Simulation summary

substitutional Zn on an Al site near the amorphous Al$_{2}$O$_{3}$/amorphous InGaZnO$_{4}$ interface, within a-Al$_{2}$O$_{3}$, 4.9 Å beyond interface 2, first shell of 5 O
functional: r²SCAN
remark: one site in one model; the glass itself may hold the carrier; the same calculation in HSE06 missed its lab check
transition level above valence band of amorphous InGaZnO4 (0/-1): 0.45 eV

O vacancy with added NH near the interface of amorphous SiO$_{2}$ on amorphous InGaZnO$_{4}$, distance from interface 1 into the amorphous InGaZnO$_{4}$: 2.2 Å
functional: HSE06
remark: one site in one model; a metastable level; the glass itself may hold the carrier; this method missed its lab check
transition level above valence band of amorphous InGaZnO4 (+1/0): 0.72 eV

near-interface C_O plus H in an a-HfO$_{2}$/a-InGaZnO$_{4}$ stack, distance from interface 1 into the amorphous InGaZnO$_{4}$: 0.9 Å
functional: HISS
remark: one site in one model; one charge is only metastable; the glass itself may hold the carrier; includes a wider rearrangement of the stack; the same calculation in HSE06 missed its lab check
transition level above valence band of amorphous InGaZnO4 (+1/0): 4.31 eV